Computed values

With r2SCAN meta-GGA, we obtain for GaAl<sub>2</sub>P<sub>3</sub> (No. 119) (-2% biaxial strain in the (001) plane) an E<sub>strained</sub> − E<sub>unstrained</sub> of 7.731 meV/atom and an average in-plane normal stress (+ tensile, − compressive) of -3.058 GPa.
Calculations on wolframite-type ZnWO<sub>4</sub> (-2.4% uniaxial strain along [001]) with DFT-LDA yield an E<sub>strained</sub> − E<sub>unstrained</sub> of 4.283 meV/atom and a stress along the uniaxial loading direction (positive for tension) of -5.316 GPa.
With r2SCAN meta-GGA, we obtain for Al<sub>4</sub>N<sub>3</sub>P (No. 6) (+3% biaxial strain in the (001) plane, other dimensions held) an E<sub>strained</sub> − E<sub>unstrained</sub> of 24.75 meV/atom and an average in-plane normal stress (+ tensile, − compressive) of 9.983 GPa.
With PET-MAD-S 1.6 (machine-learned potential), we obtain for Li5HF4 (R-3m) (+1% biaxial strain in the (0001) plane) an E<sub>strained</sub> − E<sub>unstrained</sub> of 0.781 meV/atom and an average in-plane normal stress (+ tensile, − compressive) of 1.539 GPa.
Calculations on RhPdO2 (R-3m) (-3% uniaxial strain along [11-20]) with PET-OMat-S (machine-learned potential) yield an E<sub>strained</sub> − E<sub>unstrained</sub> of 4.583 meV/atom and a stress along the uniaxial loading direction (positive for tension) of -3.954 GPa.
With PET-OMAD-S+D3(BJ) (machine-learned potential), we obtain for Cs<sub>2</sub>SrF<sub>4</sub> (No. 139) (+1% biaxial strain in the (001) plane) an E<sub>strained</sub> − E<sub>unstrained</sub> of 1.115 meV/atom and an average in-plane normal stress (+ tensile, − compressive) of 0.756 GPa.
With DFT (PBEsol), we obtain for Li2NaInCl6 (R3) (-2.4% biaxial strain in the (10-10) plane, other dimensions held) an E<sub>strained</sub> − E<sub>unstrained</sub> of 5.102 meV/atom and an average in-plane normal stress (+ tensile, − compressive) of -1.670 GPa.
With PET-OMat-S (machine-learned potential), we obtain for Sr4SiGeO8 (F222) (+2.25% shear strain between [100] and [001]) an E<sub>strained</sub> − E<sub>unstrained</sub> of 0.788 meV/atom and a σ<sub>shear</sub> of 0.711 GPa.
With PET-OMAD-S (machine-learned potential), we obtain for Cs4TlI4Cl (I4) (+1.6% uniaxial strain along [100], other dimensions held) an E<sub>strained</sub> − E<sub>unstrained</sub> of 0.858 meV/atom and a stress along the uniaxial loading direction (positive for tension) of 0.329 GPa.
Calculations on GeSi<sub>5</sub> (No. 44) (-0.75% uniaxial strain along [010]) with DFT (PBEsol) yield an E<sub>strained</sub> − E<sub>unstrained</sub> of 0.558 meV/atom and a stress along the uniaxial loading direction (positive for tension) of -1.172 GPa.
With mBEEF, we obtain for Cd3SnSe4 (I-42m) (-2% uniaxial strain along [100]) an E<sub>strained</sub> − E<sub>unstrained</sub> of 0.804 meV/atom and a stress along the uniaxial loading direction (positive for tension) of -0.340 GPa.
With PET-OMat-S (machine-learned potential), we obtain for Ru<sub>2</sub>CuPtO<sub>8</sub> (No. 71) (-1.5% biaxial strain in the (100) plane, other dimensions held) an E<sub>strained</sub> − E<sub>unstrained</sub> of 6.693 meV/atom and an average in-plane normal stress (+ tensile, − compressive) of -6.924 GPa.
Calculations on MgBiSbF<sub>12</sub> (No. 1) (+3% biaxial strain in the (001) plane, other dimensions held) with r²SCAN+rVV10 yield an E<sub>strained</sub> − E<sub>unstrained</sub> of 5.000 meV/atom and an average in-plane normal stress (+ tensile, − compressive) of 1.883 GPa.
With rigid-ion Morse (force field), we obtain for SrSc<sub>2</sub>O<sub>4</sub> (No. 40) (+0.5% biaxial strain in the (010) plane) an E<sub>strained</sub> − E<sub>unstrained</sub> of 0.235 meV/atom and an average in-plane normal stress (+ tensile, − compressive) of 0.398 GPa.
Calculations on In<sub>3</sub>AlAs<sub>4</sub> (No. 156) (-0.75% biaxial strain in the (0001) plane) with r2SCAN meta-GGA yield an E<sub>strained</sub> − E<sub>unstrained</sub> of 1.279 meV/atom and an average in-plane normal stress (+ tensile, − compressive) of -1.025 GPa.
Calculations on CV<sub>2</sub> (No. 164) (+2.4% uniaxial strain along [11-20]) with GFN1-xTB (tight binding) yield an E<sub>strained</sub> − E<sub>unstrained</sub> of 4.200 meV/atom and a stress along the uniaxial loading direction (positive for tension) of 4.660 GPa.